DFT results

D019 Fe3Sn in P63/mmc
functional: r2SCAN meta-GGA
remark: doubtful: two programs disagree under PBEsol
d$_{min}$(Fe–first shell): 2.477 angstrom

orthorhombic Fe$_2$BiSbO$_8$ in Immm, +1.6% uniaxial strain parallel to [100]
functional: HSE06 hybrid DFT
remark: doubtful: two programs disagree under PBEsol
d$_{min}$(Fe–first shell): 2.020 angstrom